DFT results

compound  symmetry  method  remark  bulk modulus [GPa]  measured
HfMoN  P4/nmm  DFT (PBEsol)  -  273  -
InAlBP<sub>3</sub>  P3m1  DFT (PBEsol)  -  87  -
KLi₄Rb₃Te₄  I4mm  PET-OMat-S (machine-learned potential)  -  18  -
Mn3V3Si2  Pn-3m  MACE-MPA-0 (machine-learned potential)  -  175  -
SrCuNiP2  I-4m2  DFT (PBEsol)  -  107  -
TaNb<sub>3</sub>Se<sub>3</sub>S<sub>3</sub>  Pm  PET-OMat-S (machine-learned potential)  -  76  -
Sb<sub>4</sub>S<sub>3</sub>SeTe<sub>2</sub>  R3m  MACE-MPA-0+D3(BJ) (machine-learned potential)  -  34  -
FePt2Au  P4/mmm  DFT (PBEsol)  -  224  -
rock-salt mercury telluride  -  HISS  -  58  HgTe (F-43m): bulk modulus 47.59 GPa
Fe<sub>2</sub>MnGeN  I4/mcm  MACE-MPA-0 (machine-learned potential)  not the ground state  118  -
InAl<sub>4</sub>Sb<sub>5</sub>  I-4  DFT (PBEsol)  -  52  -
YPd<sub>5</sub>Sn  P4/mmm  DFT (PBEsol)  -  143  -